Calculated properties

rhombohedral RhRuScTe₂Zr (112̄0) [R3m, rhombohedral] by RPBE -> adsorption energy of C by RPBE 2.80 eV
orthorhombic Sc₅Si₆ (010) [Cmmm, orthorhombic] by RPBE -> adsorption energy of C by RPBE 2.45 eV
hexagonal BGe₃Mn₅ (112̄0) [P6₃/mcm, hexagonal], slab: large by RPBE -> adsorption energy of C by RPBE 1.94 eV, adsorption energy of O by RPBE -0.25 eV, adsorption energy of C less that of O by RPBE 2.19 eV
orthorhombic IrLiPd₃Zn₃ (001) [Cmme, orthorhombic] by RPBE -> adsorption energy of C by RPBE 2.70 eV